Computed values

optB88-vdW gives cubic Cs$_2$HgGeCl$_6$ (No. 225) (remark: doubtful: it includes the strain energy of another functional's geometry) a ΔH$_f$ of -1.51 eV per atom.
HSE06 gives orthorhombic Ti$_5$Ru (No. 65) a ΔH$_f$ of -0.31 eV per atom.